Simulation summary

When LaRhAgGa2 [P4/nmm, tetragonal] is calculated with PET-OMAD-S (machine-learned potential) (remark: without LO-TO splitting), the highest Γ-point phonon frequency is 237 1/cm.
We ran HSE06 on LaSe2 [P2_1/c, monoclinic] and found that its nearest-neighbor distance averaged over Se atoms is 2.726 Å.
We ran WC on the (110) Hf4RhCu surface [P4/mmm, tetragonal] (t_film = 9.0 Å) and found that its electronic density of states near the Fermi level (within about 0.2 eV) is 0.790 states/eV per atom.
When a neutral Mg vacancy (site 1 of 5) in Mg12In3Bi [P4/mmm] (32-atom cell) is calculated with HSE12s, the electronic density of states near the Fermi level (within about 0.4 eV) is 0.369 states/eV per atom.
When the (101) BaFe2Se4 surface [I4/m, tetragonal] (t_film = 4.3 Å) is calculated with PBEsol (remark: not the ground state; doubtful), the surface formation energy is 0.52 J m-2.
We ran r²SCAN on the (110) La2AsTe surface [P4/mmm, tetragonal] (t_film = 12.5 Å) and found that its surface formation energy is 0.48 J m-2.
When a neutral indium-on-selenium antisite defect in Zr4InC2Se [P-6m2, hexagonal] (relative to the pure elements, supercell of 32 atoms) is calculated with LDA (remark: doubtful: it includes the strain energy of another functional's geometry), the defect formation enthalpy ΔHf is 3.58 eV.
When copper at the platinum position in YPtPdIn [F-43m, cubic] (1 in every 8 substituted) is calculated with r²SCAN+SOC, the electronic density of states near the Fermi level (within about 0.4 eV) is 0.461 states/eV per atom.
We ran PBEsol on ordered Zr0.25Ti0.75CoNiZn [I222, orthorhombic] and found that its V/N is 12.3 Å³/atom.
We ran HSE06 on the (110) surface of Sc4Rh3Cu [P4/mmm] (9.0 Å film) and found that its WF is 3.86 eV.
When a sheet of ordered PtS0.5Se1.5 is calculated with HSE06, the E_vac − E_VBM is 6.31 eV.
We ran HSE06+D3 on a sheet of In2Ga2S3Se [Cm] (1 layer) and found that its computed Eg is 2.80 eV.
When the (110) Au5Zn2 surface [C2/c, monoclinic] (t_film = 9.1 Å) is calculated with PBEsol, the surface formation energy is 1.06 J m-2.
When the (001) TaW4Mo surface [P2_1/m, monoclinic] (t_film = 15.5 Å) is calculated with r²SCAN+rVV10, the WF is 4.00 eV.
When the (010) ordered Cs0.5K0.5C surface [Pnma, orthorhombic] (t_film = 11.7 Å) is calculated with r²SCAN+SOC (remark: doubtful: it includes the strain energy of another functional's geometry), the surface formation energy is 0.28 J m-2.
We ran CHGNet 0.3.0 (machine-learned potential) on ordered Na2CaGeI0.5Cl5.5 [P1, triclinic] (pair in the middle configuration) and found that its E_int of the pair (< 0 for attraction) is -0.035 eV.